Computed values

formula  case  functional  remark  length of the hop over the barrier [Å]  largest net move of an atom of the glass in the hop over the barrier [Å]  barrier of that single hop from its shallower side (at coarser settings) [eV]  barrier of that single hop from its deeper side (at coarser settings) [eV]
BSG (Si30B8O72, B:Si = 4:15)  one HF molecule, at one cell's bottleneck, in a ring of 8 Si, 2 B and 10 O atoms, centred 2.1 Å from the nearest atom of the undisturbed glass, closest contact H to O 1.46 Å  r2SCAN+rVV10  the glass is a bond-switching model  4.3  0.3  0.27  0.31
vitreous As2Se3  one CO2 molecule, at the bottleneck of one simulation cell, centered 1.46 Å from the nearest atom of the unperturbed glass, shortest guest–host contact C···Se 2.87 Å  r2SCAN+rVV10  a learned potential made the glass; a lower path may be missing; the top is approximate, as no saddle converged  1.8  0.8  0.12  0.25